DFT results

Crystal  Space group  System  Theory  Result  experiment
tetragonal ordered Mg<sub>0.4</sub>Cd<sub>0.2</sub>Zn<sub>0.4</sub>Te  #119  Ag<sub>Zn</sub>  r2SCAN+rVV10, against HSE06's band edges  E<sub>A</sub> − E<sub>V</sub> 0.22 eV; trap depth of the deepest defect level, relative to the nearest band edge 0.22 eV  -
triclinic Ba4 O16 Os1 Sn11  #1  -  HSEsol  density 6.46 g/cm^3; decomposition energy ΔE<sub>d</sub> (compound minus competing phases) 225 meV per atom  -
tetragonal Be3 Rh4 Ti1  #123  -  r²SCAN  density 8.69 g/cm^3; decomposition energy ΔE<sub>d</sub> (compound minus competing phases) -13 meV per atom; cohesive energy of the solid 5.50 eV atom⁻¹; DOS at the Fermi level 0.29 per eV per atom  -
hexagonal As1 Mn1 Ru1  #189  pair: Mn Ru  a learned potential, in random cells that it relaxed and DFT didn't  ordering energy from a machine-learning potential, with cells relaxed by the potential rather than by DFT 142 meV per atom  -
triclinic Mo2 O6 Sc1  #2  -  r2SCAN+U+rVV10  net magnetization 0.0 μ_B/atom  -
orthorhombic S1 Se1 Si1  #46  -  r2SCAN+rVV10  calculated minimum vertical gap between the valence and conduction bands 2.79 eV  -
AgZn2AlSe4  I-42m  -  G0W0 with spin-orbit coupling  calculated band gap E<sub>g</sub> 2.4 eV  -
ilmenite-type LiAsO3  R-3  -  HSE  calculated minimum vertical gap between the valence and conduction bands 6.23 eV; calculated fundamental gap including spin–orbit effects 6.01 eV; density 4.53 g/cm^3; decomposition energy ΔE<sub>d</sub> (compound minus competing phases) -23 meV per atom  LiAsO3 (C2/c): density = 3.66 g/cm³ (single crystal, pycnometry)